DFT results

HISS predicts that N substituting for O in anti-CdI2-type Ti2O in P-3m1 (5.56% N) has a density of states within about 0.4 eV of the Fermi level of 0.228 states/eV per atom.

r2SCAN gives a V(C)^{0} center (site 1 of 3) in C5Hf4Nb in C2/m (30-atom supercell) a density of states within about 0.4 eV of the Fermi level of 0.213 states/eV per atom.

r2SCAN gives mcbirneyite (copper(II) orthovanadate) a density of states within about 0.4 eV of the Fermi level of 0.034 states/eV per atom, a spin polarisation near the Fermi level of -23.32 % and a largest spin moment on one atom of 0.687 μB.

r²SCAN-L predicts that ZrPtGe in Pnma has a density of states within about 0.4 eV of the Fermi level of 0.277 states/eV per atom.

OFR2 predicts that a C(N) center (site 1 of 4) in Al2GaN2P in P3m1 (25% C doping) has a density of states within about 0.4 eV of the Fermi level of 0.141 states/eV per atom.

mBEEF predicts that an Ir(Al) center in FeAl (iron monoaluminide) in Pm-3m (1 of 16 replaced) (remark: doubtful: the cells may be in different spin or electronic states, so their differences needn't come from the stated change) has a density of states within about 0.4 eV of the Fermi level of 0.829 states/eV per atom, a spin polarisation near the Fermi level of -54.77 %, a net spin moment of the cell of 12.58 μB and a largest spin moment on one atom of 1.706 μB.

PBEsol gives a Ga(N)^{0} center in GaNSc3 in Pm-3m (35-atom supercell) a density of states within about 0.4 eV of the Fermi level of 0.410 states/eV per atom.

PBEsol gives a Pb(Zr) center in LaN2Zr in R-3m (1 of 7 replaced) a density of states within about 0.4 eV of the Fermi level of 0.269 states/eV per atom.